Calculated properties

Compound	Symmetry	Case	Functional	Remark	Result
wurtzite GaN	-	substitutional Ca impurity at the Ga site neighboring a substitutional P impurity at the N site, M_tot = 1 μ_B at q = +2, M_tot = 0 μ_B at q = +1, metastable state at q = +2	r²SCAN	it has rearranged away from the named sites; one charge is never the lowest (negative U); one charge would lose its carrier to a band	mass-weighted displacement ΔQ between the charge states (+2/+1) 1.93 amu^½ Å; largest displacement of an atom between the charge states (+2/+1) 0.15 Å
substrate-free 1L 1T-PtS2 containing an intralayer H interstitial	-	-	r2SCAN+rVV10 + SOC	the same atoms are lower as another defect; such values missed their lab check	transition level above valence band (0/-1) 1.37 eV; transition level below conduction band (0/-1) 0.64 eV; transition level relative to the vacuum level (0/-1) -5.23 eV
nitrogen vacancy near the HfO2/GaN(0001) interface	-	0.9 Å deep in GaN from interface 2, the N-polar (000-1) face of GaN in contact with HfO2, coordinated by 3 Ga and 1 Hf	HSE06	one site in one model; one charge is only metastable; this method missed its lab check	transition level above valence band of amorphous HfO2 (-1/-3) 4.25 eV; transition level below conduction band of amorphous HfO2 (-1/-3) 1.31 eV; transition level above valence band of GaN (-2/-3) 3.38 eV; transition level below conduction band of GaN (-2/-3) -0.17 eV; transition level above valence band of amorphous HfO2 (-2/-3) 4.06 eV; transition level below conduction band of amorphous HfO2 (-2/-3) 1.50 eV
β-CSi	-	substitutional Zn impurity at the Si site, 3C polytype, charge 0, spin 1, about C3v symmetry, nucleus: Zn with 4 C at 1.96 to 2.09 Å, part of the defect, 2.08 Å from the atom with the most spin	r2SCAN on HSE06 geometries	-	quadrupole coupling eQVzz/h of ⁶⁷Zn -41.0 MHz; net spin on the atom (in its Voronoi cell) 0.153 electrons
C2H5 adlayer on the Al-terminated Ni2Al3(10-11) surface	-	in-plane cell area 1.21 nm²	rev-vdW-DF2	a forced packing, past saturation	work function (9.1 per nm²) 4.26 eV; mean Bader charge per adsorbate (9.1 per nm²) -0.69 e; work function (9.9 per nm²) 4.19 eV; mean Bader charge per adsorbate (9.9 per nm²) -0.69 e
Ti2CN	I41/amd	Sb migration by the vacancy mechanism, an ordered alloy, on Ti's site, paired with a vacancy of Ti	PBEsol on r2SCAN geometries	not checked against measurements; activation energies built on it missed their lab check	migration barrier (in all three dimensions) 4.53 eV; top of the highest hop in which the guest moves (above the lowest guest-vacancy pair) 2.73 eV
zircon (O4SiZr)	-	Ag interstitial defect	HSE06	this charge state isn't settled	distance from the Ag atom to its nearest neighbour, O (charge -2) 2.25 Å
homogeneous gas-phase protolytic reaction between TiHBr3 and H2 producing TiH2Br2 and HBr	-	-	ωB97X-D3(BJ)	-	reaction entropy at 298 K and 1 bar 33.6 J/(mol K); zero-point contribution to the reaction enthalpy 1.6 kJ/mol
single Al adatom at a close-packed step of Rh(100)	-	-	RPBE	the same calculation in r2SCAN+rVV10 missed its lab check on barriers	hopping barrier on the upper terrace 0.930 eV; hopping barrier along the step's foot 0.627 eV; barrier for descending the step by a hop, from its upper edge 1.167 eV; Ehrlich-Schwoebel barrier by a hop (descent saddle less terrace saddle) 0.334 eV; barrier for descending the step by exchange, from its upper edge 0.911 eV; Ehrlich-Schwoebel barrier by exchange (descent saddle less terrace saddle) 0.077 eV
individual aluminum atom adsorbed on TiN(111) with a full fluorine adlayer continuing the nitrogen sublattice	-	non-reacted adsorption configuration	r2SCAN+rVV10	this method missed its lab check; the intact adatom is only metastable; an idealized termination	binding energy against the free atom (positive if bound) 1.08 eV
the reaction N(CH3)2* → CH3NCH2* + H* on Al/Cu-terminated η2-CuAl(001) (axes b < c < a)	-	-	optB88-vdW//rev-vdW-DF2	not checked against measurements	reaction energy (each species adsorbed separately) 0.02 eV
InGaZnO4:La (R3m) at a doping concentration of 7.7×10²⁰ cm⁻³ (6.25% of In replaced)	-	layered Ga/Zn ordering, periodically repeated neutral impurities, r2SCAN lattice of the pure host crystal, spin-orbit coupling not included	LAK on r2SCAN geometries	not checked against measurements	dopant scattering potential for electrons (rms matrix element times cell volume, between states 0.60 Å⁻¹ apart and 1.09 eV from the band edge) 29 eV Å³
silicon vacancy (V_Si) in the vicinity of the Si(111)-Si3N4 interface	-	7.0 Å into the Si from interface 1, Si coordination 4	r²SCAN	one site in one model; one charge is only metastable; the same calculation in HSE06 missed its lab check	transition level above valence band of Si (+2/+1) -0.34 eV; transition level above valence band of Si (+1/0) -0.20 eV
gas-phase dissociation HiPr-fmd → CH3CHNHCHNCH(CH3)2 + CH3	-	parent molecule: N,N'-diisopropylformamidine	CCSD(T)//ωB97X-D3(BJ)	not checked against measurements	bond dissociation energy at 0 K 3.50 eV
MoSi2	#139	substitutional Re impurity at the Si site	optB86b-vdW on r2SCAN geometries	not checked against measurements; may not be converged with the cell's size	solution energy (against bulk Re and bulk Si) 3.97 eV
H_O (one H on an O site) in amorphous In-Si-Zn oxide with In:Si:Zn = 3:1:2	-	total charge -1, H lying 2.59 Å from the closest O and forming bonds of 1.87, 1.89 and 2.41 Å to In	r²SCAN	a learned potential made the glass; this method's wavenumbers just missed their lab check	highest harmonic wavenumber of H 1433 cm-1; Bader charge of H -0.48 e
amorphous In-Ga-Zn-O (In:Ga:Zn = 3:2:1)	-	O atom (bonded to 3 In at 2.08 to 2.16 Å), quenched sample no. 3, free of defects	r²SCAN	such values missed their lab check; a learned potential made the glass	quadrupole coupling C_Q of ¹⁷O 4.92 MHz; field-gradient asymmetry η 0.47
clean hexagonal La2O3(0001) slab	-	ordered monolayer of the amine C4H11N (R-NH2 → RNH2*, R = butyl)	rev-vdW-DF2	this kind of calculation missed its lab check	packing density with the lowest energy per molecule (out of 2.99, 3.74 and 4.99) 2.99 molecules/nm²
amorphous In-Ga-Zn-O (In:Ga:Zn = 4:1:1)	-	Zn atom (bonded to 4 O; 3.41 Å from the defect) at an O vacancy holding two H (charge 0; as two H on metals; the missing O was bonded to 4 In; nearest metals In at 2.1 Å, In at 2.2 Å, In at 2.3 Å, In at 2.4 Å and Ga at 3.2 Å)	r²SCAN	such values missed their lab check; a learned potential made the glass; the sign means little, as η is near 1	quadrupole coupling C_Q of ⁶⁷Zn 12.8 MHz; field-gradient asymmetry η 0.92
amorphous In-Ga-Zn-O (In:Ga:Zn = 2:1:3)	-	H atom (neighbours Zn at 1.63 Å (which has 3 O), Zn at 1.66 Å (4 O); nearest O at 2.44 and 2.51 Å) at interstitial H (charge -1; as H on metal; nearest metals Zn at 1.6 Å, Zn at 1.7 Å, Zn at 2.8 Å, Zn at 2.8 Å and Ga at 3.0 Å)	LAK on r2SCAN geometries	such values missed their lab check, which had only other elements; a learned potential made the glass; usually not the lowest form at this charge	quadrupole coupling C_Q of ²H 0.064 MHz; field-gradient asymmetry η 0.49
amorphous In-Ga-Zn-O (In:Ga:Zn = 3:1:1)	-	O atom (bonded to 2 In and 1 Zn at 1.89 to 2.13 Å), quenched sample no. 6, free of defects	HSE06 on r2SCAN geometries	such values missed their lab check; a learned potential made the glass	quadrupole coupling C_Q of ¹⁷O 5.09 MHz
LiNbO3	#161	decohesion between adjacent (10-10) planes, LiNbO3-type structure, a corrugated cut whose sides interlock by 0.24 Å, with O outermost on one side and Li and O on the other	r²SCAN	not checked against measurements	peak traction (in rigid separation) 36.4 GPa; opening at the peak traction 0.55 Å
AlSc	#221	S interstitial defect, S at its preferred site, with 2 Al and 4 Sc in its coordination shell	r²SCAN	rough, from a coarse k-mesh	relaxation volume 24.9 Å³
thermal ALD of TiSi2 on Si-terminated C49-TiSi2(021) (axes a < c < b) from Ti(N(CH3)2)2Cl2, then SiH4	-	doses: 10 Pa for 2 s then 100 Pa for 10 s, with 5 s purges	a mean-field microkinetic model on RPBE//rev-vdW-DF2 (worse than guessing on published processes)	this model missed its lab check; growth from the precursor alone may be false; the model has no sink for the precursor's carbon, so any that stays limits growth; some by-products' volatility is assumed; no growth of TiSi2; that may be false, as this functional puts deposition too far uphill	net Si growth per cycle (400 °C) 0.00 atoms/nm²; net Ti growth per cycle (400 °C) 0.00 atoms/nm²